DFT results

Task: estimate the DFT (r2SCAN) result for molybdenum at the tin position in rutile SnO₂ (charge +2) (remark: such values missed their lab check, which had only other elements).
Answer: initial-state Sn 3d core-level binding-energy shift relative to the perfect crystal, averaged over 2 atoms 3.2 Å from the defect center 1.06 eV and initial-state Sn 3d core-level binding-energy shift relative to the perfect crystal, averaged over 3 atoms 3.7 Å from the defect center 0.68 eV

Task: estimate the ωB97M-V//ωB97X-D3(BJ) result for CoCl(NH₂)⁺ formation from gas-phase CoCl₂(NH₂) (e⁻ + CoCl₂(NH₂) → CoCl(NH₂)⁺ + Cl + 2e⁻) (remark: not checked against measurements; a ground state's spin is unsure).
Answer: reaction threshold energy from thermochemistry at 0 K 11.39 eV

Q: What does transition-state theory on r2SCAN+rVV10 give for the ligand transfer F* + SiCl4 → Cl* + SiFCl3, which hands Cl to a top Al atom (originally bonded to 4 F and 2 O) on glassy AlOF (1.39 nm² cell) (remark: this method missed its lab check on barriers; a lower path may exist; one site of one small amorphous model; the starting site has a lower form)?
A: The log10 of the rate per empty site in s⁻¹ for gas-phase reactant at 1 Torr crossing the barrier at 150 °C is -8.1, the log10 of the rate per empty site in s⁻¹ for gas-phase reactant at 1 Torr crossing the barrier at 250 °C is -6.4, the log10 of the rate per empty site in s⁻¹ for gas-phase reactant at 1 Torr crossing the barrier at 350 °C is -5.3, the log10 of the rate constant (s⁻¹) from the adsorbed state at 150 °C is -2.7, the log10 of the rate constant (s⁻¹) from the adsorbed state at 250 °C is 0.0 and the log10 of the rate constant (s⁻¹) from the adsorbed state at 350 °C is 1.8.

Task: estimate the HSE06-D3(BJ) on r2SCAN+rVV10 geometries result for one Ar atom on free-standing monolayer 1H-MoS2 with two neighbouring S vacancies in the upper face (in its physisorption well on the upper side).
Answer: calculated HOMO–LUMO gap at the Γ point in a periodic sheet of 79 atoms 1.47 eV

Q: What does DFT (r2SCAN) give for aluminum at the gallium position in zinc-blende GaAs (F4̄3m, No. 216) (neutral)?
A: The off-center displacement of Al is 0.00 Å.

Task: estimate the LAK on r2SCAN geometries result for an O atom (bonded to 4 In; to 4 In and 1 Zn without the defect; 2.56 Å from the defect) at an O vacancy holding two H (charge +2; as one H on metal and a hydroxyl; the missing O was bonded to 2 In and 1 Ga; nearest metals Ga at 1.9 Å, In at 2.0 Å, In at 2.3 Å, Ga at 3.3 Å and Zn at 3.6 Å) in amorphous InGaZnO₄ cooled from the melt at 3 K/ps (remark: such values missed their lab check; a learned potential made the glass; the sign means little, as η is near 1).
Answer: ¹⁷O C_Q 3.04 MHz

Task: estimate the ωB97X-D3(BJ) (ωB97X-V for some structures) result for an intermediate in the gas-phase ligand-exchange reaction WCl₅ + AlH₃ → WHCl₄ + AlH₂Cl (doublet, with both the old and the new bonds, off the path).
Answer: S_rel (298 K, 1 bar, separated reactants as zero) -145.4 J/(mol K)

Task: estimate the DFT (r2SCAN) result for Pb at the Σ5 (310)[001] symmetric tilt grain boundary in fcc Au (substituting on the most open Au site, one solute atom per 0.54 nm²) (remark: this method missed its lab check).
Answer: segregation energy ΔE_seg from a bulk Au substitutional site (negative if bound) -0.93 eV

Q: What does DFT (r2SCAN) give for the Cu(111) (A1)/OsAl(110) (CsCl prototype) heterojunction (listed from the bottom up, matched at 12:5 surface cells, strained by up to 1.7%, each crystal's close-packed rows turned from the last one's by 5°) (remark: this method missed its lab check; an idealized interface; it has moments that may be an artifact)?
A: The W_ad of the Cu/OsAl interface with Cu below is 3.47 J m-2.

Q: What does ωB97M-V//ωB97X-D3(BJ) give for the gas-phase dissociative electron attachment e⁻ + Sn(O)Me → SnO⁻ + CH3 (remark: not checked against measurements)?
A: The reaction threshold energy from thermochemistry at 0 K is -0.02 eV.

Task: estimate the rev-vdW-DF2//r2SCAN+rVV10 result for the etch step (*Ge)SiCl3 + *Ge-Cl → *Ge-*Ge + SiCl4(g) (SiCl4 leaving, with a neighbour's Cl; once the site has reacted with 2 Cl2; Ge in place of three of the site's Si neighbours) on Si(100)-(2×1) passivated with one Cl per dimer atom (two per dimer) (1.18 nm² cell) (remark: r2SCAN+rVV10 missed its lab check on barriers; includes the strain of a crowded layer).
Answer: activation energy 0.31 eV

Q: What does RPBE//r2SCAN+rVV10 give for the ligand transfer F* + SiHCl(CH3)2 → Cl* + SiHF(CH3)2, which hands Cl to a top Sn atom (originally bonded to 6 F) on SnF₄(001) (1.65 nm² cell) (remark: r2SCAN+rVV10 missed its lab check on barriers; a higher saddle may lie on the way)?
A: The activation barrier relative to the adsorbed state is 0.96 eV, the transition state energy with respect to the separated reactants is 0.93 eV and the reverse reaction barrier with the products still adsorbed is 1.26 eV.

Q: What does HISS give for interstitial H near the interface of Si₀.₇₅Ge₀.₂₅ strained to Si(001) (1.3 Å into the Si from interface 1, bonded to 2 Si at charge +1, bonded to 1 Si at charge -1) (remark: one site in one model; the same calculation in HSE06 missed its lab check)?
A: The thermodynamic charge transition level ε(+1/-1) referenced to the Si₀.₇₅Ge₀.₂₅ valence band maximum is 0.77 eV.

Q: What does ωB97M-V//ωB97X-D3(BJ) give for the gas-phase dissociative ionization e⁻ + CoCl2(NMe3) → CoCl(NMe3) + Cl⁺ + 2 e⁻ (remark: not checked against measurements)?
A: The reaction threshold energy from thermochemistry at 0 K is 16.76 eV.

Q: What does RPBE//rev-vdW-DF2 give for the elementary step CCHCHCHCHO* + O* → CCHCHCHCO* + OH* on Rh(211) (remark: not checked against measurements)?
A: The ΔE of reaction with adsorbates at infinite separation is -0.41 eV.

Q: What does r2SCAN ΔSCF on r2SCAN+rVV10 geometries give for an F atom (bonded to W, and to Hf of the surface; one of 3 alike) of intact adsorbed WF6 on hydroxylated m-HfO₂(1̄11) slab with 2.3 singly coordinated and 2.3 bridge-bonded OH groups per nm² of surface (coverage 0.76 per nm²) (remark: not checked against measurements)?
A: The ΔBE(F 1s) vs. F bonded to W in WF₆(g) is -3.31 eV, the F 1s XPS shift due to initial-state effects, relative to W-bound F in WF₆ vapor is -1.84 eV and the final-state contribution to the F 1s core-level shift relative to F bonded to W in gas-phase WF₆ is -1.47 eV.